Computed values

We ran HSE06 on a neutral In vacancy (next to 3 As and 1 P) in In2PAs (space group Pca21) (32-atom cell, from the pure elements) (remark: doubtful: it includes the strain energy of another functional's geometry) and found that its formation energy E_f is 3.1 eV.

We ran LDA on the (110) surface of MnAuCuAl intermetallic (space group F-43m, No. 216) (8.6 Å thin film) and found that its vacuum work function is 4.7 eV.

When strontium nickel silicide (SrNiSi) (space group P2₁3, No. 198) is calculated with LDA, the calculated VBM–CBM gap is 0.0 eV.

We ran PBEsol on a neutral vacancy on the manganese sublattice (V_Mn) in Hf₂CrMn₃ intermetallic (space group R-3m, No. 166) (24-site supercell, all Δμ = 0 relative to the elemental phases) and found that its formation energy E_f is 3.0 eV.